a collision-limit estimate on ωB97M-V//PBE0-D3(BJ) predicts that the gas-phase reaction La(SiH3)3 → La(SiH3)2 + SiH3 (remark: not checked against measurements) has an upper limit of log10 k∞ (k∞ in s⁻¹) at 200 °C of -8.0, an upper limit of log10 k∞ (k∞ in s⁻¹) at 300 °C of -3.6 and an upper limit of log10 k∞ (k∞ in s⁻¹) at 400 °C of -0.5.

HISS gives near-interface Sn_Zn plus H in an a-Al$_2$O$_3$/a-InGaZn$_4$O$_7$ stack (within non-crystalline InGaZn$_4$O$_7$, 0.3 Å from interface no. 1) (remark: one site in one model; not checked against measurements) a hydrogen binding energy (positive when bound, relative to the free atom) for a charge-conserving reaction at q = +2 of 2.23 eV, a hydrogen binding energy (positive when bound, relative to the free atom) for a charge-conserving reaction at q = +1 of 3.86 eV and a binding energy of H relative to a free H atom (positive if bound), Fermi level at the CBM of amorphous InGaZn$_4$O$_7$ of 3.30 eV.

r2SCAN + T-matrix and Boltzmann transport gives a substitutional fluorine impurity (F$_\text{Si}$) in Si (neutral charge state, 1 unpaired electron, off-site F, resembling a vacancy–interstitial pair) (remark: this method missed its lab check; leaves out scattering by the defect's spin or reorientation; rough, as it's largely extrapolated to long waves; rough, as its spin state depends on the k-points; rough, as an atom is too loosely held to be harmonic) a κ$_{ph}$ (T = 300 K, n$_{def}$ = 1 × 10²¹ cm⁻³) of 14.9 W/m·K.

r2SCAN+rVV10 gives HCl-dosed SiO$_2$ (101) surface (α-cristobalite, initially 4.9 ≡Si-OH per nm², all single silanols) after adsorption of 1.2 HCl per nm² (surface area of 1.63 nm² per cell) (remark: from a provisional projection) a mean Cl-Si ICOHP for added Cl bonded to 1 Si of -8.01 eV and a ⟨ICOBI⟩(Cl–Si), added Cl, CN_Si = 1 of 0.88.

PBEsol on rescaled r2SCAN geometries gives an added hydrogen atom in amorphous Ti$_{42}$Si$_8$N$_{50}$ (single cell, highest saddle point on the lowest-barrier percolation path, Ti neighbors at 1.84, 2.00 and 2.14 Å, no ZPE correction) (remark: not checked against measurements; for H in metallic glasses such barriers are mostly above the measured ones; a learned potential made the glass) an overall activation barrier per atom for permeation from H$_2$ in the gas phase of 1.06 eV and an activation barrier for diffusion of 1.84 eV.

ωB97M-V/SMD//B3LYP-D4 gives the aqueous cleavage of the Ge-Si bond of Ge(OSiH3)2(SiH3)-SiH3 (a cluster model of SiGe under its native oxide) by water (model with 3 extra explicit waters, reacting directly in pure water without forming an adduct) (remark: this method missed its lab check) a ΔE$_{el}$(separated reactants → reactant complex) of -33.5 kJ mol⁻¹, an electronic energy of the first transition state relative to the separated reactants (Ge-O forms, Ge-Si breaks and H transfer) of 103.9 kJ/mol, an electronic energy of the reaction intermediate (bond broken, new group bound to the centre) relative to the isolated reactants of 109.9 kJ mol⁻¹, an electronic energy ΔE of the second TS (transfer of 2 H) measured from the separated reactants of 117.0 kJ mol⁻¹ and a ΔE$_{elec}$ of the product complex vs. separated reactants of -54.2 kJ mol⁻¹.

r2SCAN+rVV10 predicts that the (110) surface of polar orthorhombic (Pca21) Hf0.5Zr0.5O2 (polar axis c, with water at a chemical potential of -1.5 eV from a free molecule's energy at 0 K, lowest termination found) (remark: not checked against measurements) has a water coverage of 5.4 H2O per nm².

optB88-vdW//rev-vdW-DF2 gives the reaction Ru(PhEt)(chd)(g) + 14 O2(g) → Ru(s) + 14 CO2(g) + 9 H2(g) (PhEt: ethylbenzene, chd: 1,3-cyclohexadiene) (remark: this method missed its lab check, putting depositions too far uphill) an electronic contribution to the reaction energy of -55.38 eV, a reaction Gibbs energy at 200 °C with all gaseous species at partial pressures of 1 bar of -61.02 eV, a reaction Gibbs energy at 300 °C with all gaseous species at partial pressures of 1 bar of -61.93 eV and a reaction Gibbs energy at 400 °C with all gaseous species at partial pressures of 1 bar of -62.87 eV.

rev-vdW-DF2 predicts that BBB on the Si-terminated PtSi(011) surface (axes b < a < c) (remark: this method missed its lab check) has an energy of formation from BH$_3$(g) and H$_2$(g) of -0.63 eV.

r2SCAN+rVV10 predicts that an unsupported (001) nanosheet comprising 6 cationic layers of orthorhombic Pca21-ZrO$_2$ (polar axis c, 1×2 cell, with 2 × (OH⁻ added on the positive face and H⁺ added on the negative face), doped with 1 Ge for Zr per 53 Å² cell, dopants in the middle layers) (remark: not checked against measurements) has an average effective coordination number of Ge of 4.0, an average Ge bond length of 1.795 angstrom, a mean Ge Bader charge of 2.46 e and an average change in host bond vectors far from the dopant sites of 0.06 angstrom.

r2SCAN+rVV10 gives a self-standing TiO$_2$(100) film of 6 cationic layers derived from the bulk brookite structure (Miller indices referred to a 9.2 × 5.4 × 5.1 Å cell, 1 NH$_3$ adsorbed per 28 Å² surface cell on each side) (remark: not checked against measurements; sensitive to the arrangement of H) an absolute value of the vacuum-level discontinuity across the film of 0.00 eV and an ionization energy shift with respect to the bare film (referenced to the bulk band edge, average of both faces) of -1.89 eV.

rev-vdW-DF2//r2SCAN+rVV10 predicts that HF adsorbed on hydroxylated m-HfO$_2$(001), 7.6 bridging OH nm⁻² (adsorbed as the whole molecule, 0.95 per square nanometre) (remark: not checked against measurements; at best metastable, as a reacted form is lower in r2SCAN+rVV10) has an adsorption energy (negative if bound) of -0.68 eV.

harmonic transition-state theory on r2SCAN+rVV10//rev-vdW-DF2 gives N$_2$H$_4$* dissociation to 2 NH$_2$* on the Rh(111) surface covered with 7.9 NH per nm² (in-plane cell area 1.01 nm²) (remark: the same calculation in rev-vdW-DF2 missed its lab check on clean surfaces' barriers; the layer rearranges into a higher form than its reference, and a lower one may exist; the barrier may be too high, as the path starts above the reactants' lowest state; the slab's lower magnetic state isn't used) a log10 k$_{fwd}$ (s⁻¹) at 200 °C of 4.4, a log10 k$_{fwd}$ (s⁻¹) at 300 °C of 5.8, a log10 k$_{fwd}$ (s⁻¹) at 400 °C of 6.8 and a base-10 logarithm of the per-site reverse rate constant in s⁻¹ at 300 °C and unit coverages of 1.9.

r2SCAN with a full core hole predicts that an O atom (neighbours Ga at 1.84 Å (which has 4 O), In at 2.10 Å (6 O), In at 2.20 Å (5 O)) in am-InGaZnO$_4$ (no defects, quench #5, broadening = 1 eV, energy calibrated to expt. ZnO peak) (remark: not checked against measurements; a learned potential made the glass) has an O K-edge absorption cross section at the 1st of 4 peaks of 1.05 Mb, a peak absorption cross section at the oxygen K edge (2nd peak out of 4) of 0.91 Mb, a photoabsorption cross-section σ at the 3rd of 4 O K-edge peaks of 0.73 Mb and an O K-edge XAS intensity at the top of peak 4 of 4 (as a cross section) of 0.40 Mb.

RPBE//rev-vdW-DF2 predicts that *SiHOCH(CH$_3$)$_2$ → *SiOCH(CH$_3$)$_2$ + *H on C54-TiSi$_2$(111) (Si-terminated) (remark: not checked against measurements) has a reaction energy E$_{rxn}$, non-interacting separate adsorbates of 0.26 eV.

r2SCAN meta-GGA gives Cu at the Σ = 9 (114)[1$\bar{1}$0] symmetric tilt grain boundary in bcc Mo (substitutional at Mo site, 1.19 solute atoms/nm²) a minimum Cu-Mo distance of 2.52 angstrom, a Bader partial charge on the Cu solute of -0.67 e and a GB expansion along the plane normal, referenced to the clean GB of -0.08 angstrom.